First-principles data

- reaction Rh(acac)(CO)2* → Rh(CH3C(O)CHC(CH2)O)(CO)2* + H* on Rh(111) precovered with 23.5 B per nm², 1.57 nm² cell, acac: acetylacetonate: optB88-vdW//rev-vdW-DF2 (remark: the same calculation in rev-vdW-DF2 missed its lab check on clean surfaces' barriers; the layer has a lower arrangement that the search missed; the barrier may be too high, as the path starts above the reactants' lowest state; the surface itself rearranges; the search may have missed a lower arrangement of the layer) apparent activation barrier, referenced to the gas-phase reactant -1.43 eV, ΔE_TS relative to the clean surface (gas-phase reference for both) 1.42 eV
- HCN* → CH* + N* on Ru(0001) precovered with 7.9 F/nm², 1.02 nm² surface supercell: r2SCAN+rVV10//rev-vdW-DF2 (remark: the same calculation in rev-vdW-DF2 missed its lab check on clean surfaces' barriers; the layer rearranges into a higher form than its reference, and a lower one may exist; the barrier may be too low, as DFT didn't follow the whole path; any barrier to entering the layer is left out) apparent activation barrier, referenced to the gas-phase reactant -0.62 eV
- splitting of surface-bound HF into fluorine and hydrogen adatoms on the (110) face of molybdenum precovered with 11.6 carbon atoms per square nanometer, 1.12 nm² surface supercell: RPBE//rev-vdW-DF2 (remark: the layer has a lower arrangement that the search missed; the surface itself rearranges; counts from the reactant's rearranged layer; the search may have missed a lower arrangement of the layer; may include a further rebuilding of the surface; any barrier to entering the layer is left out) apparent activation barrier, referenced to the gas-phase reactant 0.26 eV